compound; system; theory; remark; result
gaseous BMe; name: methylboron; r2SCAN-D4//ωB97X-D3(BJ); this method's mean absolute error is over its lab check's limit; ionisation energy (vertical) 8.42 eV
gaseous Re(NMe2); name: (dimethylamido)rhenium; B2GP-PLYP-D3(BJ)//ωB97X-D3(BJ); not checked against measurements; "ionisation energy (vertical) 6.79 eV; vertical electron affinity EA_v 0.37 eV; EA_adiab 0.57 eV"
gaseous CHCl2I; name: dichloroiodomethane; CCSD(T)//ωB97X-D3(BJ); -; "ionisation energy (vertical) 9.85 eV; adiabatic IE 9.80 eV"
gaseous Se(OMe); name: methoxoselenium; CCSD(T)//ωB97X-D3(BJ); not checked against measurements; "ionisation energy (vertical) 8.89 eV; adiabatic IE 8.74 eV; vertical electron affinity EA_v 1.63 eV; EA_adiab 1.85 eV; vertical detachment energy (VDE) of the anion 1.96 eV"
gaseous GaHI2; name: hydridodiiodogallium; CCSD(T)//ωB97X-D3(BJ); -; ionisation energy (vertical) 9.53 eV
gaseous SnCl2(NH2)2; name: diamidodichlorotin; PBE0-D3(BJ)//ωB97X-D3(BJ); not checked against measurements; "ionisation energy (vertical) 9.94 eV; adiabatic IE 9.17 eV; vertical electron affinity EA_v 0.25 eV; EA_adiab 1.59 eV; vertical detachment energy (VDE) of the anion 2.94 eV"
gaseous Ni(MeCp)(OH); name: hydroxo(methylcyclopentadienyl)nickel; ωB97M-V//ωB97X-D3(BJ); "not checked against measurements; spin-contaminated"; "ionisation energy (vertical) 8.12 eV; adiabatic IE 7.85 eV"
gaseous RhCp(PH3); name: (cyclopentadienyl)(phosphine)rhodium; PBE0-D3(BJ)//ωB97X-D3(BJ); "not checked against measurements; a ground state's spin is unsure"; "ionisation energy (vertical) 6.40 eV; adiabatic IE 6.11 eV; vertical electron affinity EA_v 0.54 eV; EA_adiab 0.88 eV"